First-principles data

DD-PBE0 predicts that the Cd<sub>In</sub> defect (site 2 of 3) in orthorhombic indium gallium aluminum arsenide (In<sub>3</sub>Ga<sub>2</sub>Al<sub>3</sub>As<sub>8</sub>) in P222, #16 (on 1 of 6 sublattice sites) (remark: doubtful: the moment doesn't fit the electron count, so bands are partly filled on this k-mesh) has a calculated widest gap near the Fermi level of 0.730 eV, a calculated gap between filled and empty levels of 0.000 eV, a net spin moment of the cell of 0.500 μB and a largest spin moment on one atom of 0.055 μB. DFT-PBEsol predicts that the Bi<sub>S</sub> defect in beta-mercuric sulfide in F-43m, #216 (on 1 of 16 sublattice sites) has a substitution energy of 1.7 eV.